Calculated properties

| formula | symmetry | case | theory | maximum phonon energy [meV] |
|---|---|---|---|---|
| Al1 Ti3 | P63/mmc | - | DFT (r2SCAN) | 41 |
| CdGeP2 chalcopyrite | - | electron carriers | PBEsol on HSE06 bands | 48 |
| Sn3 Sr2 Zn1 | P63/mmc | - | PBEsol+SOC | 24 |
| ε-TaN | P-62m | - | DFT (r2SCAN) | 88 |